Calculated properties

Within DFT-PBEsol, tetragonal tin telluride SnTe3 in P4/nmm is found to have a cell volume per atom of 31.1 A^3/atom.